Computed values

rev-vdW-DF2 predicts that the reaction Al(CH3CH(CH2)CH3)2* → Al(CH3CH(CH2)CH3)* + CH3CH(CH2)CH3* on Al-terminated NiAl(100) (remark: this method puts whole depositions too far uphill) has a reaction energy (each species adsorbed separately) of -0.84 eV.
LAK on r²SCAN geometries gives an H atom (of a hydroxyl; nearest O at 0.968 and 1.91 Å; its O has Ga at 1.89 Å (which has 5 O), Zn at 1.95 Å (4 O)) at interstitial H (charge +1; as a hydroxyl; nearest metals Zn at 2.4 Å, Ga at 2.4 Å, Ga at 2.6 Å, Zn at 2.6 Å and Ga at 2.8 Å) in amorphous Ga-Zn mixed oxide with a molar Ga-to-Zn ratio of 2:1 (remark: such values missed their lab check, which had only other elements; a learned potential made the glass; includes a lasting rearrangement of the glass) a quadrupole coupling C_Q of ²H of 0.281 MHz and a field-gradient asymmetry η of 0.05.
HSE06 gives a substitutional Ge impurity at the P site (Ge_P) in InAlP2 (P-4m2) (remark: not checked against measurements) a transition level above valence band (+1/0) of 0.25 eV, a transition level below conduction band (+1/0) of 2.01 eV, a transition level above valence band (0/-1) of 0.65 eV and a transition level below conduction band (0/-1) of 1.61 eV.
r2SCAN predicts that an O atom (bonded to 2 In and 1 Ga; 3.19 Å from the defect) at an O vacancy (charge 0; the missing O was bonded to 3 In and 1 Ga; nearest metals In at 1.7 Å, Ga at 2.1 Å, In at 2.3 Å, In at 2.4 Å and Ga at 3.0 Å) in amorphous In-Ga mixed oxide with a molar In-to-Ga ratio of 1:2 (remark: such values missed their lab check; a learned potential made the glass) has a quadrupole coupling C_Q of ¹⁷O of 4.45 MHz and a field-gradient asymmetry η of 0.34.
r²SCAN+rVV10 predicts that the band of the antisymmetric deformation of CH3 bonded to Si (4 modes per cell) at the reacting site after the step O-H* + SiMe3(OMe) → O-SiMe2(OMe)* + CH4 on amorphous SiO2 with 4.1 OH per nm² (1.5 nm² cell) (remark: such values missed their lab check in r2SCAN+rVV10; one small patch, and a learned potential made the glass; the product may have lower forms) has a harmonic wavenumber (intensity-weighted mean) of 1445 cm-1 and a harmonic wavenumber with D in place of H of 1042 cm-1.
PBEsol ΔSCF on r²SCAN+rVV10 geometries gives a Si atom (in SiH2; bonded to 2 H, and to 2 O of the surface) of reacted SiH2I2 (split into SiH2 (on O) and 2 × I (on Ga)) on clean β-Ga2O3(010) slab (surface concentration Γ = 0.73 nm⁻²) (remark: its lab check passed, but had no case like this; the surface is metastable, as it has a lower form; other products may be lower) a core-level Si 2p3/2 binding energy (from the vacuum level of the adsorbate-free surface, calibrated to one measured line) of 107.80 eV.
r²SCAN on HSE06 geometries gives a substitutional Ta impurity at the Al site (Ta_Al) in AlN (charge -1, spin 3/2, about Cs symmetry, nucleus: N with 4 Al at 1.85 to 1.91 Å, 3.53 Å from the atom with the most spin) (remark: sensitive to the k-mesh; in a test radical the isotropic part was over 25% off the all-electron value) an isotropic ¹⁴N hyperfine coupling a of 13.2 MHz and an axial ¹⁴N hyperfine coupling b (A∥ = a + 2b) of 0.96 MHz.
r²SCAN+rVV10 predicts that one C atom on freestanding h-BN monolayer with a Stone–Thrower–Wales defect (TS geometry for translocation, relaxed defect not the same on both sides, one termed the upper side) (remark: bonds of the sheet break open; the atom heals the defect) has a deformation energy of the sheet of 6.38 eV, a net spin moment of 2 μB, a size of the largest atomic moment that opposes the main one (in its PAW sphere) of 0.34 μB and a size of the largest atomic moment (in its PAW sphere) of 0.78 μB.
r²SCAN+rVV10 gives a free-standing (011) film of 8 cation layers cut from polar orthorhombic (Pca21) Hf0.5Zr0.5O2 (polar axis c, Hf and Zr in alternate planes, 1×2 cell, with 1 × (OH⁻ added on the positive face and H⁺ added on the negative face) per 75 Å² cell) (remark: not checked against measurements; includes the effect of the field from its faces' net charge) an excess stress per face along the cell's 5.25 Å edge (positive if tensile) of -0.42 N/m, an excess stress per face perpendicular to the cell's 5.25 Å edge (positive if tensile) of 3.64 N/m and a magnitude of the shear excess stress per face along the cell's 5.25 Å edge of 0.26 N/m.
r²SCAN with HSE06 band edges gives a substitutional Se impurity at the O site (Se_O) in ζ-Nb2O5 (Wyckoff position 8f, coordinated by 2 Nb at 1.94 Å on average) (remark: an unsure finite-size correction; a charge may not be stable; the host's gap is unsure) a transition level above valence band (+6/+5) of 2.35 eV and a transition level below conduction band (+6/+5) of 1.71 eV.
r²SCAN+rVV10 gives a surface Hf atom (bonded to 6 O; 0.9 Å below the adsorbate-free surface's top heavy atom) beside reacted iPrOH (split into C3H7O (on Hf) and H (on O)) on clean monoclinic HfO2(001) surface (surface concentration Γ = 0.95 nm⁻²) (remark: the surface is metastable, as it has a lower form; other products may be lower) a shortest bond length Hf-O of 2.04 Å and a longest bond length Hf-O of 2.22 Å.
r²SCAN on r²SCAN+rVV10 geometries gives a C atom (in C2H5; bonded to 2 H and C, and to Ge of the surface) of reacted GaEt3 (split into C4H10Ga (on Ge) and C2H5 (on Ge)) on bare Ge(100), with buckled dimers (p(2×2)) (coverage 0.78 per nm²) (remark: other products may be lower) a Bader charge of C (ground state) of -0.34 e, a Bader charge of C (with the core hole, counting its charge) of -1.17 e and an adsorbate's gain of Bader electrons with the core hole (which overstates the charge transfer) of 0.44.
optB86b-vdW on r²SCAN geometries predicts that molybdenum impurity atoms dissolved in Ni3Si (Pm-3m) (element-rich limits at μ_i = μ_i(pure element) or where a vacancy formation energy reaches zero, other compounds neglected) (remark: the same calculation in r2SCAN missed its lab check; this route is in doubt) has an equilibrium activation energy of diffusion by Ni vacancies, from its most stable site (Ni-rich) of 3.88 eV and an equilibrium activation energy of diffusion by Ni vacancies, from its most stable site (Si-rich) of 1.67 eV.
transition-state theory on PBEsol with r²SCAN+rVV10's prefactor gives a lone Cr adatom at a step of Au(100) whose edge runs along a close-packed row (remark: the same calculation in r2SCAN+rVV10 missed its lab check on barriers; the prefactor is assumed, and may be tenfold off) a rate per path of descending the step by exchange (25 °C) of 2.3e+06 s⁻¹, a rate per path of descending the step by exchange (100 °C) of 4.2e+07 s⁻¹, a rate per path of descending the step by exchange (250 °C) of 1.1e+09 s⁻¹ and a rate per path of descending the step by exchange (400 °C) of 7e+09 s⁻¹.
r²SCAN+rVV10 predicts that a surface O atom (bonded to Zn, and to C of the adsorbate; accepting an H bond from O; 0.6 Å above the adsorbate-free surface's top heavy atom) beside intact adsorbed hexafluoroacetylacetone (enol) on hydroxylated w-ZnO(0001) with a bridging OH coverage of 5.6 nm⁻² (surface concentration Γ = 0.92 nm⁻²) (remark: the slab has an unscreened polarization field; a bond of the surface opens) has a bond length O-Zn of 1.96 Å, a bond length O-C (to the adsorbate) of 1.35 Å and a hydrogen-bond length from H to its acceptor (accepted from O) of 1.69 Å.
RPBE gives F diffusion along the coincidence interface of Rh(111) with Al-terminated α-Al2O3(0001) (matched at 3:1 surface cells, rotated by 30°, Al2O3 strained by -2.2% and -2.2%) (remark: the same calculation in r2SCAN missed its lab check; an idealized interface; the cell's two interfaces act on each other across the thin layer) an activation energy including any defect formation (along [-101]) of 2.03 eV and an activation energy including any defect formation (along [1-21]) of 2.03 eV.